{"compound": "Al4P3As", "space_group": "R3m", "system": "neutral P vacancy (site 1 of 3), 32-atom cell", "method": "HSEsol", "remark": "doubtful", "M_tot per cell [μB]": 0.250, "largest local magnetic moment (spin contribution) [μB]": 0.019}
{"compound": "alpha-lithium metaborate(010) surface", "system": "4.4 Å thick film", "method": "LAK", "CBM depth below vacuum [eV]": 1.88}
{"compound": "MgCuAs", "space_group": "P4/nmm", "system": "Se substituting for As, 1 in 8", "method": "PBE+D3(BJ)", "N(E) within ~0.4 eV of E_F [states/eV per atom]": 0.122}
{"compound": "molybdenum monoarsenide (MoAs)", "space_group": "#194", "system": "(11-20)-oriented surface, 5.0 Å thick film", "method": "MACE-MPA-0 (machine-learned potential)", "E_surf [J m-2]": 1.35}
{"compound": "GaInSSe", "space_group": "#160", "method": "PBE+D3(BJ)", "lowest ω_opt(Γ) (< 0 if imaginary) [cm^-1]": 52.34}
{"compound": "molybdenum monophosphide (MoP)", "space_group": "#156", "system": "antimony atom occupying a phosphorus lattice site (SbP), 1 in every 18 substituted", "method": "PET-OMAD-S (machine-learned potential)", "ΔE_sub [eV]": 2.79}
{"compound": "PdPtSi(100) surface", "space_group": "#119", "system": "8.2 Å thick film", "method": "MACE-MPA-0 (machine-learned potential)", "remark": "doubtful", "E_surf [J m-2]": 1.29}
{"compound": "demicheleite-(I) (bismuth thioiodide)", "system": "neutral bismuth monovacancy (VBi), 24-site supercell", "method": "HSE06@PBE", "calculated widest DOS gap near the Fermi level E_F [eV]": 1.016, "calculated energy gap between occupied and unoccupied states [eV]": 0.539, "M_tot per cell [μB]": 1.001, "largest local magnetic moment (spin contribution) [μB]": 0.121, "measured": "undoped BiSI (Pnma): optical gap = 1.64 eV (optical absorption)"}
{"compound": "RuIrCo", "space_group": "Imm2", "system": "(100) surface, 4.0 Å film", "method": "PBE", "total magnetic moment per atom [Bohr magnetons per atom]": 0.31}
{"compound": "LiH2OBr", "space_group": "Cmcm", "system": "Se substituting for Br, 1 in 8", "method": "PBE+D3(BJ)", "remark": "doubtful: it includes the strain energy of another functional's geometry", "ΔE_sub [eV]": 2.97}
{"compound": "LiNbO3-type lithium metatantalate(11-20) surface", "system": "10.3 Å thick film", "method": "HSE06@PBE", "calculated bandgap [eV]": 5.31, "measured": "bulk LiTaO3 (R3c): band gap = 4.7 eV"}
{"compound": "CsKAgInCl6", "space_group": "F-43m", "method": "LDA", "formation energy [eV/atom]": -1.62}